First-principles data

Compound  System  Theory  Remark  Adsorption energy before reaction (negative if bound) [eV]  Reaction energy (from the separated reactants to the product) [eV]
Si(100)-(2×1), with one Cl on each dimer atom  etch step (*Si)2(*SiCl)GeCl + HCl(g) → (*Si)2GeCl2 + *SiHCl (HCl breaking the Ge-Si dimer bond; Ge in place of the reacting Si atom), 1.18 nm² cell  HSE06-D3(BJ)//r2SCAN+rVV10  not checked against measurements  -0.20  0.28